RhCo3Ni2Al6 (Fmmm), Pd substituting for Ni, 1 in 4 by DFT-HSE06 => density of states within about 0.4 eV of the Fermi level 0.216 states/eV per atom, largest spin moment on one atom 1.496 μB
BaPd2GeAs (I4/mmm), neutral Pd vacancy (5-fold site), 30-atom cell by r²SCAN+rVV10 => density of states within about 0.4 eV of the Fermi level 0.406 states/eV per atom